With r2SCAN+rVV10, we obtain for BaAg₂SnTe₄ (No. 23) a ⟨V_Bader⟩(Ag) of 24.2 Å^3, a ⟨V_Bader⟩(Ba) of 29.2 Å^3, a ⟨V_Bader⟩(Sn) of 23.7 Å^3 and a ⟨V_Bader⟩(Te) of 41.4 Å^3. With r2SCAN+rVV10, we obtain for Sr₂RhAs₂ (No. 12) a ⟨V_Bader⟩(Sr) of 19.7 Å^3, a ⟨V_Bader⟩(Rh) of 22.4 Å^3 and a ⟨V_Bader⟩(As) of 30.6 Å^3. Calculations on Ba3Pd4In4 (Immm) with r²SCAN yield a ⟨V_Bader⟩(Ba) of 26.0 Å^3, a ⟨V_Bader⟩(Pd) of 26.9 Å^3 and a ⟨V_Bader⟩(In) of 24.2 Å^3. With r²SCAN, we obtain for La₂Ag₂GeSi (No. 187) a ⟨V_Bader⟩(La) of 22.8 Å^3, a ⟨V_Bader⟩(Ag) of 22.9 Å^3, a ⟨V_Bader⟩(Ge) of 26.2 Å^3 and a ⟨V_Bader⟩(Si) of 25.9 Å^3.